Task: estimate the r²SCAN+rVV10 result for cubic Cu$_2$Ni (Fm$\bar{3}$m, cubic).
Answer: mean atomic volume 13.0 Å³/atom